Computed values

## Sr2Pd [I4/mcm], (101) surface, 5.1 Å film
DFT (PBEsol) results
workfunction: 2.52 eV

## SnTi₃ [No. 221], Sc at the Ti position (ScTi), 8.33% Sc-doped
DFT (r2SCAN) results
unit-cell parameter a: 4.181 Å
⟨dNN⟩ (dopant site, 12-fold coordination): 2.993 Å
volume change per atom: 1.949 %

## CoRuY₂, (110)-oriented film, thickness ≈ 7 Å, Pt substituted for the outermost Co
DFT (r2SCAN) results
remark: doubtful
spin polarisation in the vicinity of the Fermi level: -8.26 %

## NbRb₂Br₂I₄ [No. 12], Te at the I position (TeI) (3-fold site), 1 in every 16 substituted
DFT (r2SCAN) results
unit-cell parameter a: 10.43 Å
unit-cell edge length b: 11.77 Å
c lattice constant: 7.769 Å
mean nearest-neighbor distance dNN of the dopant site: 2.541 Å
volume change per atom: 0.029 %